DFT results

| crystal | symmetry | system | functional | remark | ΔE<sub>sub</sub> [eV] |
|---|---|---|---|---|---|
| B2 OsSi | - | Cu on the Os site, substitution level 1/16 | DFT-r2SCAN | - | 2.16 |
| hexagonal close-packed Mg | - | substitutional Pb, substitution level 1/36 | SevenNet-0 (machine-learned potential) | - | -0.08 |
| AgGa<sub>2</sub>Se<sub>4</sub> | #82 | Cd on the Ga site (site 2 of 2), substitution level 1/10 | MACE-MPA-0 (machine-learned potential) | - | 1.13 |
| Ti4N2AsSb | P-6m2 | Ge substituting for As, 1 in 4 | DFT-HSE06 | doubtful: it includes the strain energy of another functional's geometry | 0.92 |
| 6H-BaRuO<sub>3</sub> | - | Au on the Ru site (site 2 of 2), substitution level 1/6 | BEEF-vdW | doubtful: it includes the strain energy of another functional's geometry | 2.94 |
| Y<sub>2</sub>Sc<sub>2</sub>CSb<sub>2</sub> | #139 | Bi on the Sb site, substitution level 1/10 | PET-OMat-S (machine-learned potential) | - | 0.65 |
| PbSnSeTe | #166 | Bi on the Te site (next to 6 Pb), substitution level 1/8 | DFT-r2SCAN | doubtful | 1.48 |
| MgLi3 | Pm-3m | Hg substituting for Li, 1 in 24 | PET-OMat-S (machine-learned potential) | - | -0.95 |
| MgCd<sub>2</sub>Zn<sub>2</sub>O<sub>5</sub> | #119 | Hg on the Zn site, substitution level 1/10 | MACE-MPA-0 (machine-learned potential) | - | 2.53 |
| Hf<sub>4</sub>SbAs<sub>2</sub>P | #187 | In on the Sb site, substitution level 1/4 | DFT-HSE06 | doubtful | 1.69 |
| MgY<sub>2</sub>AlN | #123 | O on the N site, substitution level 1/8 | MACE-MPA-0 (machine-learned potential) | - | -3.03 |
| Ti3NbN4 | Pm-3m | Zr substituting for Ti, 1 in 12 | DFT-HSE06 | - | 0.19 |
| MgPd<sub>2</sub>Ga | #225 | In on the Mg site, substitution level 1/8 | DFT-r2SCAN | - | 0.81 |
| Pd<sub>2</sub>Si | #157 | Li on the Pd site (4-fold site), substitution level 1/18 | DFT-PBEsol | - | 0.48 |
| GaAl2PSb2 | Cm | Te substituting for P, 1 in 6 | PET-MAD-S 1.6 (machine-learned potential) | - | 0.39 |
| VNi | Pnma | Co substituting for Ni (11-fold site), 1 in 16 | DFT-r2SCAN | - | 0.11 |
| NbNi<sub>2</sub>Sn | #225 | Ga on the Sn site, substitution level 1/8 | optPBE-vdW | doubtful: it includes the strain energy of another functional's geometry | -0.80 |
| cubic SrTiO3 | Pm-3m | Mo substituting for Ti, 1 in 8 | DFT (LDA) | doubtful: it includes the strain energy of another functional's geometry | 3.99 |
| BeCd3S4 | P-43m | Te substituting for S, 1 in 16 | DFT-r2SCAN | - | 1.05 |
| CuCNS | P63mc | Sb substituting for Cu, 1 in 8 | DFT-HSE06 | doubtful: it includes the strain energy of another functional's geometry | 3.14 |
| GeTe<sub>2</sub> | #82 | Ga on the Ge site, substitution level 1/10 | DFT-PBEsol | - | -0.61 |
| Mg<sub>2</sub>Cd<sub>3</sub>S<sub>4</sub>Te | #119 | Ag on the Cd site (next to 4 S), substitution level 1/15 | DFT-PBEsol | doubtful | 1.79 |
| stannite Cu<sub>2</sub>ZnSiTe<sub>4</sub> | #121 | Ag on the Si site, substitution level 1/5 | DFT-r2SCAN | - | 0.71 |
| TiV7 | R-3m | Ta substituting for Ti, 1 in 4 | DFT (LDA) | doubtful: it includes the strain energy of another functional's geometry | -0.02 |